Q: What does LDA give for the (101) surface of HfTaAg [P4/nmm] (film 12.8 angstroms in thickness)?
A: The computed VBM–CBM gap is 0.00 eV.

Q: What does HSE give for the (112̄0) surface of NaBeP [P6̄m2] (film 14.6 angstroms in thickness)?
A: The computed VBM–CBM gap is 1.15 eV.

Task: estimate the HISS result for the (001) surface of RhGeTe [Pbca] (film 11.5 angstroms in thickness).
Answer: computed VBM–CBM gap 0.91 eV

Q: What does r²SCAN give for Sc₅Co₂In₄ [Pbam]?
A: The computed VBM–CBM gap is 0.00 eV.

Task: estimate the HSE result for the (100) surface of Ni₃Sn₂Sb [Cmcm] (film 5.9 angstroms in thickness).
Answer: computed VBM–CBM gap 0.00 eV

Q: What does HSE give for the (100) surface of AcOCl [P4/nmm] (film 8.4 angstroms in thickness)?
A: The computed VBM–CBM gap is 5.04 eV.

Task: estimate the HSE12s result for the (001) surface of Ba₂NbN₃ [C2/c] (film 19.7 angstroms in thickness).
Answer: computed VBM–CBM gap 2.82 eV

Task: estimate the HSEsol result for the (001) surface of BaIrAs₂ [Cmcm] (film 6.8 angstroms in thickness).
Answer: computed VBM–CBM gap 0.00 eV

Q: What does HSE give for ordered ZnS₀.₄Te₀.₆ [I4̄m2]?
A: The computed VBM–CBM gap is 2.06 eV.

Q: What does r2SCAN+rVV10 give for the (010) surface of K₅AuCl₄ [C2/m] (film 4.4 angstroms in thickness)?
A: The computed VBM–CBM gap is 4.06 eV.

Task: estimate the HISS+SOC result for RhSnTe [P21/c].
Answer: computed VBM–CBM gap 0.69 eV

Task: estimate the HSE result for the (010) surface of RbO2F2 [C2/m] (8.8 Å film).
Answer: computed VBM–CBM gap 1.91 eV

Q: What does r²SCAN give for the (10-10) surface of LaPdSn [P-62m] (6.6 Å film)?
A: The computed VBM–CBM gap is 0.00 eV.

Task: estimate the HSE result for the (100) surface of ZrMoSi [Pnma] (film 10.4 angstroms in thickness).
Answer: computed VBM–CBM gap 0.00 eV

Task: estimate the GGA-PBEsol result for Pd₈Ag [C2/m].
Answer: computed VBM–CBM gap 0.00 eV

Task: estimate the HSE result for Pb₄GeTe₅ [I4].
Answer: computed VBM–CBM gap 1.27 eV